Simulation summary

## HfTaMn₃Co₅Sb₅ in Imm2
r2SCAN meta-GGA results
remark: the magnetic order is undecided
magnetization M: 0.67 Bohr magnetons per atom

## Cs₃Bi₂V₃O₁₂ in R3̄c
r2SCAN meta-GGA results
magnetization M: 0.00 Bohr magnetons per atom

## thallium indium disulfide-III in P6₃/mmc
r2SCAN meta-GGA results
magnetization M: 0.00 Bohr magnetons per atom

## Gd2Ti2O7 in Fd-3m
r²SCAN+U results
magnetization M: 0.00 Bohr magnetons per atom

## Lu₂HgS₄ in Fd3̄m
r2SCAN meta-GGA results
magnetization M: 0.00 Bohr magnetons per atom

## ordered LaZr₀.₅Ti₀.₅O₂N in P2₁
r2SCAN meta-GGA results
magnetization M: 0.00 Bohr magnetons per atom

## CaCuZnAl₃ in P6̄m2
r2SCAN meta-GGA results
magnetization M: 0.00 Bohr magnetons per atom

## Pt₃B₂ in R3̄c
r2SCAN meta-GGA results
magnetization M: 0.00 Bohr magnetons per atom

## tin(II) sulfide in R3̄m
r²SCAN+rVV10 results
magnetization M: 0.00 Bohr magnetons per atom

## Ti₅Ge₂N₈ in Cmmm
r2SCAN meta-GGA results
magnetization M: 0.00 Bohr magnetons per atom

## Li3Ba2NbP4 in P-3m1
HSE06 hybrid DFT results
magnetization M: 0.00 Bohr magnetons per atom

## fluoborite (Mg₃(BO₃)F₃)
r²SCAN+rVV10 results
magnetization M: 0.00 Bohr magnetons per atom

## AgSi₂As₃ in Cc
HSE06+D3 results
magnetization M: 0.00 Bohr magnetons per atom

## cadmium iodate in P2₁
r²SCAN+rVV10 results
magnetization M: 0.00 Bohr magnetons per atom

## Cs₄AgCl₃ in Pm3̄m
r2SCAN meta-GGA results
magnetization M: 0.00 Bohr magnetons per atom

## Pt₅Ge₂ in C2/c
r2SCAN meta-GGA results
magnetization M: 0.00 Bohr magnetons per atom

## Rh₃AgIn₄ in Im3̄m
r²SCAN+rVV10 results
magnetization M: 0.00 Bohr magnetons per atom

## ordered W₀.₅Mo₀.₅O₂H in P1̄
r²SCAN+U results
magnetization M: 0.00 Bohr magnetons per atom

## Y₂PaRh₂ in C2/c
DFT (PBEsol) results
magnetization M: 0.00 Bohr magnetons per atom

## YTcB2 in Pnma
r2SCAN meta-GGA results
magnetization M: 0.00 Bohr magnetons per atom

## CaSn₄Te₅ in P4/nmm
r²SCAN+rVV10 results
magnetization M: 0.00 Bohr magnetons per atom

## Sr3LaTi4N8 in P21/m
r2SCAN meta-GGA results
magnetization M: 0.00 Bohr magnetons per atom

## HfTiSi2Te2 in P4mm
r²SCAN+D4 results
magnetization M: 0.00 Bohr magnetons per atom

## Ta₂O₃F₃ in R3̄m
r2SCAN meta-GGA results
magnetization M: 0.00 Bohr magnetons per atom